Calculated properties

formula  space group  functional  density of states within about 0.4 eV of the Fermi level [states/eV per atom]
Pt5Se4  P21/c  DFT (PBEsol)  0.328